Calculations on ZnNiCsP4 in I-4m2, no. 119 with r²SCAN yield a magnetic moment of 0.00 μ_B/atom.

With r2SCAN+rVV10, we obtain for CaKAs in Pnma, no. 62 a magnetic moment of 0.00 μ_B/atom.

Calculations on Cs2HfF6 in P-3m1 with r²SCAN yield a magnetic moment of 0.00 μ_B/atom.

With r2SCAN+U, we obtain for MoAgK2F6 in Fm-3m, no. 225 (remark: the magnetic order is undecided) a magnetic moment of 0.30 μ_B/atom.